Calculated properties

| Formula | System | Method | Remark | Result |
|---|---|---|---|---|
| Langmuir–Hinshelwood step Si<sub>2</sub>H<sub>6</sub>* + I* → SiH<sub>3</sub>SiH<sub>2</sub>* + HI* on the Si-terminated (10-11) plane of hexagonal-phase MoSi<sub>2</sub> | - | r²SCAN+rVV10//rev-vdW-DF2 | not checked against measurements; the surface itself rearranges; a bond is so stretched that an adsorbate may be little more than its pieces | reaction energy (each species adsorbed separately) 0.51 eV |
| F-transfer step from adsorbed MoO<sub>2</sub>F<sub>2</sub> to the Mo(111) surface, MoO<sub>2</sub>F<sub>2</sub>* → MoO<sub>2</sub>F* + F* | - | RPBE//rev-vdW-DF2 | this method puts whole depositions too far uphill | reaction energy (each species adsorbed separately) -0.56 eV |
| disordered RuO2 layer on Ru(0001), with 3.8 OH per nm² (a model of ruthenium's native oxide) | reaction MoCl5 → MoCl4* + Cl*, 1.57 nm² cell | RPBE//r²SCAN+rVV10 | not checked against measurements; its electronic state is in doubt; one patch of a glass that a learned potential made; other bonds change too | reaction energy (from the separated reactants to the adsorbed products) -0.15 eV |
| otherwise hydrogen-terminated Si(001) 2x1 surface with non-rebonded SB-type steps | reaction Cl* + H* → HCl(g) (recombinative desorption) at two neighbouring atoms of a step's edge (Ge-Cl and Ge-H), 4.73 nm² slab cell | RPBE//r²SCAN+rVV10 | not checked against measurements; a state with two lone dangling bonds may have a lower, spin-polarized form; its electronic state is in doubt | reaction energy (to the separated products) 1.79 eV; desorption energy of the gaseous product -0.06 eV |
| surface step CCHCHCHO* + O* → CCHCHCO* + OH* on the (10-11) face of ruthenium | - | rev-vdW-DF2 | not checked against measurements | reaction energy (each species adsorbed separately) 0.16 eV |
| H-transfer step from adsorbed CH<sub>3</sub>C(CH)CH<sub>3</sub> to the Ni(111) surface, CH<sub>3</sub>C(CH)CH<sub>3</sub>* → CH<sub>3</sub>C(C)CH<sub>3</sub>* + H* | - | RPBE//rev-vdW-DF2 | not checked against measurements | reaction energy (each species adsorbed separately) -0.46 eV |
| bare (110) face of tungsten | reaction PhPO3H2 → C6H6O3P* + H* (by C-H scission; PhPO3H2 = phenylphosphonic acid), lateral cell area: 1.13 nm² | optB88-vdW//r²SCAN+rVV10 | not checked against measurements | reaction energy (from the separated reactants to the adsorbed products) -3.61 eV |
| a-HfO<sub>2</sub> (6.7 OH/nm²) | reaction O-[C4H12NSi]* + Hf(OtBu)4 → O-Hf(OtBu)3* + [C4H12NSi]OtBu (Hf(OtBu)4 = tetrakis(tert-butoxo)hafnium) at a full inhibitor layer of bis(dimethylamino)dimethylsilane (bound by SiMe2(NMe2)2 + H* → SiC4H12N* + C2H7N; 1.7 per nm²), lateral cell area: 1.19 nm² | rev-vdW-DF2//r²SCAN+rVV10 | not checked against measurements; one patch of a glass that a learned potential made; the separated products may be too high | reaction energy (from the separated reactants to the separated products) -0.30 eV |
| the reaction CCCC* → 2 C2* on Si-terminated CoSi2(111) | - | optB88-vdW//rev-vdW-DF2 | not checked against measurements; the surface itself rearranges | reaction energy (each species adsorbed separately) 0.20 eV |
| reaction Al(N(CH3)2)2(CH3)* → Al(N(CH3)2)2* + CH3* on Al-terminated Al3Ti(110) | - | rev-vdW-DF2 | this method puts whole depositions too far uphill | reaction energy (each species adsorbed separately) 0.33 eV |
| reaction Ti(CH3CH(CH3)O)2(NH2)* → Ti(CH3CH(CH3)O)2* + NH2* on N/Ti-terminated TiN(100) | - | optB88-vdW//rev-vdW-DF2 | this method puts whole depositions too far uphill | reaction energy (each species adsorbed separately) 1.03 eV |
| step in which adsorbed MoCl<sub>5</sub> and adsorbed SiI<sub>3</sub> react to give adsorbed MoCl<sub>4</sub> and adsorbed SiClI<sub>3</sub> on Si-terminated Mo<sub>3</sub>Si(110) | - | rev-vdW-DF2 | this method puts whole depositions too far uphill | reaction energy (each species adsorbed separately) -0.20 eV |
| a-Al<sub>2</sub>O<sub>3</sub> (7.2 OH/nm²) | reaction C4H7O2* + H* → C3H8 + CO2* at a full inhibitor layer of butanoic acid (bound by nPrCOOH + OH* → C4H7O2* + H2O; 4.5 per nm²), lateral cell area: 1.11 nm² | ωB97M-V//r²SCAN+rVV10 | r2SCAN+rVV10 missed its lab check on layers' densities and losses; a product that is written as adsorbed lies loose; one patch of a glass that a learned potential made; other bonds change too; the slab has a lower form | reaction energy (to the adsorbed products) 0.65 eV; reaction energy (to the separated products) 0.95 eV; desorption energy of the gaseous product 0.30 eV |
| Al–amidinate bond cleavage in Al(CH<sub>3</sub>CH(CH<sub>2</sub>)CH<sub>3</sub>)(Me-amd)* yielding Al(CH<sub>3</sub>CH(CH<sub>2</sub>)CH<sub>3</sub>)* + Me-amd* on IrAl(110) with Al/Ir termination | Me-amd: N,N'-dimethylacetamidinate | rev-vdW-DF2 | this method puts whole depositions too far uphill | reaction energy (each species adsorbed separately) 0.10 eV |
| the reaction CO2* → CO* + O* on Rh(111) | - | r²SCAN+rVV10//rev-vdW-DF2 | not checked against measurements; the slab's lower magnetic state isn't used | reaction energy (each species adsorbed separately) -1.12 eV |
| amorphous SiO2 with 4.1 OH per nm² | reaction [C4H9O3P]H* + Ru(EtCp)(dmpd) → [C4H9O3P]Ru(EtCp)* + Hdmpd (Ru(EtCp)(dmpd) = (2,4-dimethylpentadienyl)(ethylcyclopentadienyl)ruthenium) at a full inhibitor layer of butylphosphonic acid (bound by BuPO3H2 + OH* → PC4H10O3* + H2O; 3.4 per nm²), 1.45 nm² cell | rev-vdW-DF2//r²SCAN+rVV10 | not checked against measurements; one patch of a glass that a learned potential made; the slab has a lower form | reaction energy (from the separated reactants to the adsorbed products) -0.18 eV |
| Mo(NH<sub>3</sub>)(CO)<sub>3</sub>* decomposition to Mo(NH<sub>2</sub>)(CO)<sub>3</sub>* + H* over Mo/N-terminated β-Mo<sub>2</sub>N(001) | - | r²SCAN+rVV10//rev-vdW-DF2 | this method puts whole depositions too far uphill | reaction energy (each species adsorbed separately) -0.19 eV |
| otherwise hydrogen-terminated Si(001) 2x1 surface | reaction SiH3* + H* → SiH2* + H2(g) (elimination from an adsorbed fragment; the group's H leaves with the other site's H, and its Si atom bonds to that site) at neighbouring atoms of two dimers in one row (Si-SiH3 and Si-H), 2.36 nm² slab cell | rev-vdW-DF2//r²SCAN+rVV10 | not checked against measurements | reaction energy (to the separated products) 1.13 eV; reaction energy (to the adsorbed products, before desorption) 1.07 eV; desorption energy of the gaseous product 0.06 eV |
| hydroxylated monoclinic ZrO2(-111), with 4.5 bridging OH per nm² | reaction O-H* + Ru(EtCp)2 → O-Ru(EtCp)* + EtCpH (Ru(EtCp)2 = bis(ethylcyclopentadienyl)ruthenium) at a full inhibitor layer of aniline (bound by aniline + OH* → C6H6N* + H2O; 2.3 per nm²), less one molecule per cell,, 1.33 nm² cell | optB88-vdW//r²SCAN+rVV10 | not checked against measurements | reaction energy (from the separated reactants to the adsorbed products) 0.22 eV |
| the reaction WOCl4* + SiCl3* → WOCl3* + SiCl4* on Si-terminated tetragonal WSi2(112) | - | optB88-vdW//rev-vdW-DF2 | this method puts whole depositions too far uphill; the surface itself rearranges | reaction energy (each species adsorbed separately) 0.43 eV |
| SiCl<sub>2</sub>CH<sub>3</sub>* → CH<sub>3</sub>* + SiCl<sub>2</sub>* step on Si-terminated RhSi(011), MnP prototype, with b < a < c | - | optB88-vdW//rev-vdW-DF2 | not checked against measurements | reaction energy (each species adsorbed separately) -0.49 eV |
| amorphous Si3N4 with 4.3 F and 4.3 NH per nm² | etch step (*N)2SiF2 + HF(g) + HF(g) → (*N)SiF3 + *NH + HF(g) (HF breaking the Si-N back bond, with a second HF as the proton's relay; once the site has reacted with 1 HF), at the Si that starts bonded to F at 1.58, F at 1.58, N at 1.72 and N at 1.74 Å, whose 1.72 Å bond breaks, 1.16 nm² cell | RPBE//r²SCAN+rVV10 | not checked against measurements; its edge-sharing tetrahedra may be unusually reactive; one patch of a glass that a learned potential made; one site of one small amorphous model; the surface is metastable, as it has a lower form | reaction energy (from the separated reactants to the separated products) -0.69 eV; reaction energy (from the separated reactants to the adsorbed products, before desorption) -1.07 eV |
| SiH<sub>2</sub>F<sub>2</sub>(ads) → SiH<sub>2</sub>F(ads) + F(ads) on Si-terminated PtSi(011) (axes b < a < c) | - | optB88-vdW//rev-vdW-DF2 | not checked against measurements | reaction energy (each species adsorbed separately) -1.01 eV |
| reaction TiCpCl3* → TiCl3* + (Cp)* on Si-terminated TiSi(210) (axes b < c < a) | - | rev-vdW-DF2 | this method puts whole depositions too far uphill | reaction energy (each species adsorbed separately) -0.35 eV |
| bare tetragonal W2N(001), of the β-Mo2N type | reaction SiMe3(NMe2) → C5H14NSi* + H* (by C-H scission, on the surface's metal atoms; SiMe3(NMe2) = (dimethylamino)trimethylsilane), 1.46 nm² cell | rev-vdW-DF2//r²SCAN+rVV10 | not checked against measurements; its electronic state is in doubt; the slab has a lower form | reaction energy (from the separated reactants to the adsorbed products, with the surface annealed) -2.41 eV |
| reaction Al(CH3CH(CH2)CH3)2* + Ti(N(CH3)2)2Cl2* → Al(CH3CH(CH2)CH3)2Cl* + Ti(N(CH3)2)2Cl* on Al-terminated γ-TiAl(110) | - | r²SCAN+rVV10//rev-vdW-DF2 | this method puts whole depositions too far uphill; the slab's lower magnetic state isn't used | reaction energy (each species adsorbed separately) 0.09 eV |
| cyclo[C(CH<sub>2</sub>CH<sub>3</sub>)CH<sub>2</sub>CH<sub>2</sub>CH<sub>2</sub>CH]* → cyclo[C(CH<sub>2</sub>CH<sub>3</sub>)CH<sub>2</sub>CH<sub>2</sub>CHCH]* + H* on Al/Ni-terminated NiAl(110) | - | r²SCAN+rVV10//rev-vdW-DF2 | not checked against measurements | reaction energy (each species adsorbed separately) 0.49 eV |
| ring-opening reaction of cyclo[CCCH<sub>2</sub>CHCCCH<sub>2</sub>CH]* to adsorbed CCH<sub>2</sub>CHCCCH<sub>2</sub>CHC over Ir(111) | - | RPBE//rev-vdW-DF2 | not checked against measurements | reaction energy (each species adsorbed separately) -0.69 eV |
| the reaction Co(CH3C(O)CHC(CH2)O)(acac)* → Co(acac)* + CH3C(O)CHC(CH2)O* on Al/Co-terminated CoAl(110) | acac: acetylacetonate | rev-vdW-DF2 | this method puts whole depositions too far uphill; the program warned about an electronic state | reaction energy (each species adsorbed separately) -0.45 eV |
| Cl elimination from adsorbed cyclo[CH(SiCl<sub>2</sub>)CHCHCHCH] to adsorbed cyclo[CH(SiCl)CHCHCHCH] plus adsorbed Cl on the Si-terminated NbSi<sub>2</sub>(10-12) surface | - | rev-vdW-DF2 | not checked against measurements | reaction energy (each species adsorbed separately) -0.30 eV |
| amorphous SiOₓ with x = 1.5 (modelled as Si44O66) | reaction Si-O + HF → Si-F + H-O of one molecule with one Si-O bond, lowest found in a search over such bonds | PBE0-D3(BJ) on r²SCAN+rVV10 geometries | the same calculation in r2SCAN+rVV10 missed its lab check on reaction energies; the glass is a bond-switching model | reaction energy (from the free gas and the empty glass, negative if favourable) -0.54 eV |
| the reaction SiI2N(CH3)2* → SiIN(CH3)2* + I* on Si-terminated C54-TiSi2(111) | - | rev-vdW-DF2 | not checked against measurements | reaction energy (each species adsorbed separately) -0.06 eV |